Calculated properties

Q: What does transition-state theory on rev-vdW-DF2//r2SCAN+rVV10 give for the reaction N-H* + HfCp(OMe)3 → N-Hf(C5H5)(OMe)2* + MeOH (HfCp(OMe)3 = (cyclopentadienyl)trimethoxohafnium) at a full inhibitor layer of acetic acid (bound by AcOH + NH2* → C2H3O2* + NH3; 4.3 per nm²), less one molecule per cell, on amorphous Si3N4, surface groups: 4.3 NH2/nm² + 4.3 NH/nm² (1.16 nm² periodic slab, gas held at 10 Pa) (remark: not checked against measurements; its edge-sharing tetrahedra may be unusually reactive; one patch of a glass that a learned potential made; the slab has a lower form; with estimated vibrations)?
A: The log10 of the site-normalised net rate (s⁻¹) at 150 °C, parallel reactions not considered is -9.3, the log10 of the site-normalised net rate (s⁻¹) at 250 °C, parallel reactions not considered is -8.8 and the log10 of the site-normalised net rate (s⁻¹) at 350 °C, parallel reactions not considered is -8.4.

Q: What does transition-state theory on ωB97M-V//r2SCAN+rVV10 give for the reaction O-H* + ZnEt2 → O-ZnEt* + C2H6 (ZnEt2 = diethylzinc) at a full inhibitor layer of (dimethylamino)trimethylsilane (bound by SiMe3(NMe2) + H* → SiC3H9* + C2H7N; 2.8 per nm²), less one molecule per cell, on a-SiO2 with a surface OH coverage of 4.1 per nm² (1.45 nm² periodic slab, gas held at 10 Pa) (remark: not checked against measurements; one patch of a glass that a learned potential made; the slab has a lower form; with estimated vibrations)?
A: The log10 of the site-normalised net rate (s⁻¹) at 150 °C, parallel reactions not considered is -3.7, the log10 of the site-normalised net rate (s⁻¹) at 250 °C, parallel reactions not considered is -3.2 and the log10 of the site-normalised net rate (s⁻¹) at 350 °C, parallel reactions not considered is -2.8.

Q: What does transition-state theory on ωB97M-V//r2SCAN+rVV10 give for the reaction [C6H6N]* + Mo(MeCp)(CO)2(NO) → [C6H6N]Mo(MeCp)(CO)(NO)* + CO (Mo(MeCp)(CO)2(NO) = dicarbonyl(methylcyclopentadienyl)(nitrosyl)molybdenum) at a full inhibitor layer of aniline (bound by aniline + OH* → C6H6N* + H2O; 4.5 per nm²) on amorphous Al2O3 with 7.2 OH per nm² (1.11 nm² cell, gas at 10 Pa) (remark: not checked against measurements; from a constrained structure, not a true saddle; one patch of a glass that a learned potential made; the final products' energy is unknown; the slab has a lower form; with estimated vibrations)?
A: The log10 of the site-normalised net rate (s⁻¹) at 150 °C, parallel reactions not considered is -48.5, the log10 of the site-normalised net rate (s⁻¹) at 250 °C, parallel reactions not considered is -39.7 and the log10 of the site-normalised net rate (s⁻¹) at 350 °C, parallel reactions not considered is -33.8.

Q: What does transition-state theory on optB88-vdW//r2SCAN+rVV10 give for the reaction [C6H4N3]* + Ru(tmm)(CO)3 → [C6H4N3]Ru(tmm)(CO)2* + CO (Ru(tmm)(CO)3 = tricarbonyl(trimethylenemethane)ruthenium) at a full inhibitor layer of benzotriazole (bound by benzotriazole → C6H4N3* + ½ H2; 5.0 per nm²), less one molecule per cell, on clean TiN(100) (1.78 nm² periodic slab, gas held at 10 Pa) (remark: not checked against measurements; from a constrained structure, not a true saddle; the final products' energy is unknown; with estimated vibrations)?
A: The log10 of the site-normalised net rate (s⁻¹) at 150 °C, parallel reactions not considered is -57.2, the log10 of the site-normalised net rate (s⁻¹) at 250 °C, parallel reactions not considered is -46.8 and the log10 of the site-normalised net rate (s⁻¹) at 350 °C, parallel reactions not considered is -39.6.